First-principles data

According to PBE0-D3(BJ)/SMD//B3LYP-D4 with 12 explicit outer waters, the aqueous equilibrium [Ga(H2O)6]³⁺ + C4H2O4²⁻ ⇌ [Ga(C4H2O4)(H2O)4]⁺ + 2 H2O (ligand, in any protonation state: maleate) (remark: the same calculation in ωB97M-V/SMD missed its lab check; the method's mean absolute error on like measurements is 2.2 log units) has a log10 K_assoc at T = 25 °C of 9.4. At the r²SCAN-D4/SMD//B3LYP-D4 with no outer waters level, the aqueous equilibrium [Fe(H2O)6]³⁺ + Br⁻ ⇌ [FeBr(H2O)5]²⁺ + H2O (remark: the same calculation in ωB97M-V/SMD missed its lab check; the method's mean absolute error on like measurements is 8.8 log units) shows a log10 K_assoc at T = 25 °C of 13.8. At the ωB97M-V/SMD//B3LYP-D4 with 12 explicit outer waters level, the binding of C₂H₄NO₂⁻ to [Au(H₂O)₂]⁺ in water to form [Au(C₂H₄NO₂)(H₂O)] and H₂O (ligand, in any protonation state: glycinate) (remark: this method missed its lab check; the method's mean absolute error on like measurements is 1.8 log units) shows a log10 K_assoc at T = 25 °C of 9.9 and a standard-state reaction Gibbs free energy (25 °C) of -56.4 kJ mol⁻¹. At the r²SCAN-D4/SMD//B3LYP-D4 with 12 explicit outer waters level, the aqueous equilibrium [Zn(NH3)4]²⁺ + NH3 ⇌ [Zn(NH3)5]²⁺ (remark: the same calculation in ωB97M-V/SMD missed its lab check; the method's mean absolute error on like measurements is 1.9 log units) shows a log10 K_assoc at T = 25 °C of 1.9. At the LC-ωPBE-D3(BJ)/SMD//B3LYP-D4 with no outer waters level, the solution equilibrium [Y(H₂O)₈]^3+ + C₂H₃O₂^- <=> [Y(C₂H₃O₂)(H₂O)₆]^2+ + 2 H₂O with water as the solvent (ligand, in any protonation state: acetate) (remark: the same calculation in ωB97M-V/SMD missed its lab check; the method's mean absolute error on like measurements is 8.8 log units) shows a log10 K_assoc at T = 25 °C of 8.1. At the r²SCAN-D4/SMD//B3LYP-D4 with no outer waters level, the aqueous equilibrium [Co(H2O)6]²⁺ + CH4N2S ⇌ [Co(CH4N2S)(H2O)5]²⁺ + H2O (ligand, in any protonation state: thiourea) (remark: the same calculation in ωB97M-V/SMD missed its lab check; the method's mean absolute error on like measurements is 8.8 log units) shows a log10 K_assoc at T = 25 °C of 1.1. At the DLPNO-CCSD(T)/CBS//B3LYP-D4 plus ωB97M-V/SMD solvation with no outer waters level, [Zn(H₂O)₆]²⁺ + C₂H₈N₂ = [Zn(C₂H₈N₂)(H₂O)₄]²⁺ + 2 H₂O (aqueous) (ligand, in any protonation state: ethylenediamine) (remark: the same calculation in ωB97M-V/SMD missed its lab check; the method's mean absolute error on like measurements is 9.5 log units) shows a log10 K_assoc at T = 25 °C of 11.9. According to r²SCAN-D4/SMD//B3LYP-D4 with no outer waters, [Cu(H₂O)₄]⁺(aq) + C₂H₈N₂(aq) ⇌ [Cu(C₂H₈N₂)(H₂O)]⁺(aq) + 3 H₂O (ligand, in any protonation state: ethylenediamine) (remark: the same calculation in ωB97M-V/SMD missed its lab check; the method's mean absolute error on like measurements is 8.8 log units) has a log10 K_assoc at T = 25 °C of 12.9. At the r²SCAN-D4/SMD//B3LYP-D4 with no outer waters level, the aqueous equilibrium [Sc(H2O)7]³⁺ + C2H4O7P2⁴⁻ ⇌ [Sc(C2H5O7P2)(OH)(H2O)3]⁻ + 3 H2O (ligand, in any protonation state: 1-hydroxyethane-1,1-diphosphonate) (remark: the same calculation in ωB97M-V/SMD missed its lab check; the method's mean absolute error on like measurements is 8.8 log units) shows a log10 K_assoc at T = 25 °C of 48.4. According to r²SCAN-D4/SMD//B3LYP-D4 with 12 explicit outer waters, the aqueous equilibrium [Ag(H2O)4]⁺ + Cl⁻ ⇌ [AgCl(H2O)3] + H2O (remark: the same calculation in ωB97M-V/SMD missed its lab check; the method's mean absolute error on like measurements is 1.9 log units) has a log10 K_assoc at T = 25 °C of 1.9. At the LC-ωPBE-D3(BJ)/SMD//B3LYP-D4 with no outer waters level, the aqueous-phase complex formation equilibrium [Bi(H₂O)₈]³⁺ + H₂PO₄⁻ ⇄ [Bi(H₂PO₄)(H₂O)₇]²⁺ + H₂O (ligand, in any protonation state: phosphate) (remark: the same calculation in ωB97M-V/SMD missed its lab check; the method's mean absolute error on like measurements is 8.8 log units) shows a log10 K_assoc at T = 25 °C of 7.1. According to r²SCAN-D4/SMD//B3LYP-D4 with no outer waters, the aqueous-phase ligand substitution step [Fe(H₂O)₆]²⁺ + C₃H₄N₂ ⇄ [Fe(C₃H₄N₂)(H₂O)₅]²⁺ + H₂O (ligand, in any protonation state: pyrazole) (remark: the same calculation in ωB97M-V/SMD missed its lab check; the method's mean absolute error on like measurements is 8.8 log units) has a log10 K_assoc at T = 25 °C of 1.7. According to ωB97M-V/C-PCM//B3LYP-D4 with no outer waters, the aqueous-phase ligand substitution step [Pd(NH₂OH)(H₂O)₃]²⁺ + NH₂OH ⇄ [Pd(NH₂OH)₂(H₂O)₂]²⁺ + H₂O (ligand, in any protonation state: hydroxylamine) (remark: the same calculation in ωB97M-V/SMD missed its lab check) has a log10 K_assoc at T = 25 °C of 10.4. According to ωB97M-V/C-PCM//B3LYP-D4 with no outer waters, the formation of [GaF₄(H₂O)₂]⁻ from [GaF₃(H₂O)₃] and F⁻ in water with release of H₂O (remark: the same calculation in ωB97M-V/SMD missed its lab check) has a log10 K_assoc at T = 25 °C of 15.3. At the ωB97M-V/SMD//B3LYP-D4 with no outer waters level, the binding of HO₂⁻ to [Cr(HO₂)₂(H₂O)₄]⁺ in water to form [Cr(HO₂)₃(H₂O)₃] and H₂O (ligand, in any protonation state: peroxide) (remark: this method missed its lab check; the method's mean absolute error on like measurements is 8.1 log units) shows a log10 K_assoc at T = 25 °C of 14.5 and a standard-state reaction Gibbs free energy (25 °C) of -82.7 kJ mol⁻¹. According to ωB97M-V/C-PCM//B3LYP-D4 with no outer waters, the aqueous-phase complex formation equilibrium [Ru(H₂O)₆]³⁺ + CN⁻ ⇄ [Ru(CN)(H₂O)₅]²⁺ + H₂O (ligand, in any protonation state: cyanide) (remark: the same calculation in ωB97M-V/SMD missed its lab check) has a log10 K_assoc at T = 25 °C of 29.9. At the r²SCAN-D4/SMD//B3LYP-D4 with 12 explicit outer waters level, the aqueous equilibrium [Mg(H2O)6]²⁺ + Cl⁻ ⇌ [MgCl(H2O)5]⁺ + H2O (remark: the same calculation in ωB97M-V/SMD missed its lab check; the method's mean absolute error on like measurements is 1.9 log units) shows a log10 K_assoc at T = 25 °C of -2.7. At the r²SCAN-D4/SMD//B3LYP-D4 with 12 explicit outer waters level, the aqueous equilibrium [Co(H2O)6]²⁺ + C2H4O7P2⁴⁻ ⇌ [Co(C2H4O7P2)(H2O)4]²⁻ + 2 H2O (ligand, in any protonation state: 1-hydroxyethane-1,1-diphosphonate) (remark: the same calculation in ωB97M-V/SMD missed its lab check; the method's mean absolute error on like measurements is 1.9 log units) shows a log10 K_assoc at T = 25 °C of 16.7. According to ωB97M-V/SMD//B3LYP-D4 with no outer waters, [Cd(H₂O)₇]²⁺ + C₂H₃N₃ = [Cd(C₂H₃N₃)(H₂O)₅]²⁺ + 2 H₂O (aqueous) (ligand, in any protonation state: 1,2,4-triazole) (remark: this method missed its lab check; the method's mean absolute error on like measurements is 8.1 log units) has a log10 K_assoc at T = 25 °C of 1.8 and a standard-state reaction Gibbs free energy (25 °C) of -10.6 kJ mol⁻¹. According to ωB97M-V/SMD//B3LYP-D4 with 12 explicit outer waters, [In(H₂O)₆]³⁺ + C₃H₄N₂ ⇌ [In(C₃H₄N₂)(H₂O)₅]³⁺ + H₂O in water (ligand, in any protonation state: imidazole) (remark: this method missed its lab check; the method's mean absolute error on like measurements is 1.8 log units) has a log10 K_assoc at T = 25 °C of 6.3 and a standard-state reaction Gibbs free energy (25 °C) of -36.2 kJ mol⁻¹. At the ωB97M-V/SMD//B3LYP-D4 with no outer waters level, [Cd(H₂O)₇]²⁺ + C₃H₄N₂ = [Cd(C₃H₄N₂)(H₂O)₅]²⁺ + 2 H₂O (aqueous) (ligand, in any protonation state: pyrazole) (remark: this method missed its lab check; the method's mean absolute error on like measurements is 8.1 log units) shows a log10 K_assoc at T = 25 °C of 2.3 and a standard-state reaction Gibbs free energy (25 °C) of -13.2 kJ mol⁻¹. At the LC-ωPBE-D3(BJ)/SMD//B3LYP-D4 with no outer waters level, the aqueous equilibrium [Ag(H2O)5]⁺ + C2H8N2 ⇌ [Ag(C2H8N2)(H2O)2]⁺ + 3 H2O (ligand, in any protonation state: ethylenediamine) (remark: the same calculation in ωB97M-V/SMD missed its lab check; the method's mean absolute error on like measurements is 8.8 log units; a structure keeps a stray imaginary mode) shows a log10 K_assoc at T = 25 °C of 11.2. At the DLPNO-CCSD(T)/CBS//B3LYP-D4 plus ωB97M-V/SMD solvation with no outer waters level, [Bi(H₂O)₈]³⁺ + NH₃ ⇌ [Bi(NH₃)(H₂O)₇]³⁺ + H₂O in water (remark: the same calculation in ωB97M-V/SMD missed its lab check; the method's mean absolute error on like measurements is 9.5 log units) shows a log10 K_assoc at T = 25 °C of 4.9. According to PBE0-D3(BJ)/SMD//B3LYP-D4 with 12 explicit outer waters, the aqueous equilibrium [LaF3(H2O)5] + F⁻ ⇌ [LaF4(H2O)3]⁻ + 2 H2O (remark: the same calculation in ωB97M-V/SMD missed its lab check; the method's mean absolute error on like measurements is 2.2 log units) has a log10 K_assoc at T = 25 °C of -1.0. According to LC-ωPBE-D3(BJ)/SMD//B3LYP-D4 with no outer waters, the aqueous-phase complex formation equilibrium [Ga(H₂O)₆]³⁺ + C₆H₄N₃⁻ ⇄ [Ga(C₆H₅N₃)(OH)(H₂O)₄]²⁺ + H₂O (ligand, in any protonation state: benzotriazole) (remark: the same calculation in ωB97M-V/SMD missed its lab check; the method's mean absolute error on like measurements is 8.8 log units) has a log10 K_assoc at T = 25 °C of 17.9. At the r²SCAN-D4/SMD//B3LYP-D4 with 12 explicit outer waters level, the complex formation equilibrium [Ga(C₂H₈N₂)(H₂O)₄]³⁺ + C₂H₈N₂ ⇄ [Ga(C₂H₈N₂)₂(H₂O)₂]³⁺ + 2 H₂O in aqueous medium (ligand, in any protonation state: ethylenediamine) (remark: the same calculation in ωB97M-V/SMD missed its lab check; the method's mean absolute error on like measurements is 1.9 log units; a structure keeps a stray imaginary mode) shows a log10 K_assoc at T = 25 °C of 8.4. At the ωB97M-V/C-PCM//B3LYP-D4 with no outer waters level, the aqueous equilibrium [Ce(H2O)8]³⁺ + NH3 ⇌ [Ce(NH3)(H2O)8]³⁺ (remark: the same calculation in ωB97M-V/SMD missed its lab check) shows a log10 K_assoc at T = 25 °C of 3.1. At the PBE0-D3(BJ)/SMD//B3LYP-D4 with no outer waters level, the aqueous equilibrium [In(H2O)6]³⁺ + C6H4NO2⁻ ⇌ [In(C6H4NO2)(H2O)4]²⁺ + 2 H2O (ligand, in any protonation state: picolinate) (remark: the same calculation in ωB97M-V/SMD missed its lab check; the method's mean absolute error on like measurements is 8.8 log units) shows a log10 K_assoc at T = 25 °C of 18.0. According to PBE0-D3(BJ)/SMD//B3LYP-D4 with 12 explicit outer waters, the aqueous equilibrium [Ce(H2O)9]⁴⁺ + NH3 ⇌ [Ce(NH3)(H2O)8]⁴⁺ + H2O (remark: the same calculation in ωB97M-V/SMD missed its lab check; the method's mean absolute error on like measurements is 2.2 log units) has a log10 K_assoc at T = 25 °C of 1.5. At the ωB97M-V/C-PCM//B3LYP-D4 with no outer waters level, the aqueous binding of C₆H₄O₂²⁻ to [Mg(H₂O)₆]²⁺ yielding [Mg(C₆H₄O₂)(H₂O)₄] + 2 H₂O (ligand, in any protonation state: catecholate) (remark: the same calculation in ωB97M-V/SMD missed its lab check) shows a log10 K_assoc at T = 25 °C of 28.9. At the ωB97M-V/C-PCM//B3LYP-D4 with no outer waters level, the aqueous equilibrium [Cr(H2O)6]³⁺ + C6H5O7³⁻ ⇌ [Cr(C6H5O7)(H2O)3] + 3 H2O (ligand, in any protonation state: citrate) (remark: the same calculation in ωB97M-V/SMD missed its lab check) shows a log10 K_assoc at T = 25 °C of 60.5. According to ωB97M-V/SMD//B3LYP-D4 with no outer waters, the substitution of H₂O in [Zn(H₂O)₆]²⁺ by Br⁻ to give [ZnBr(H₂O)₅]⁺ in water (remark: this method missed its lab check; the method's mean absolute error on like measurements is 8.1 log units) has a log10 K_assoc at T = 25 °C of 6.0 and a standard-state reaction Gibbs free energy (25 °C) of -34.1 kJ mol⁻¹.